DFT results

formula  symmetry  theory  high-frequency dielectric constant  optical refractive index  n<sub>max</sub> − n<sub>min</sub>  below-bandgap Fresnel reflectance  clamped-ion polarisability [Å³ per formula unit]  highest polar longitudinal optical phonon frequency [cm-1]
ZrSnSi<sub>2</sub>O<sub>7</sub>  C2  r2SCAN  3.91  1.98  0.139  0.108  16.5  1083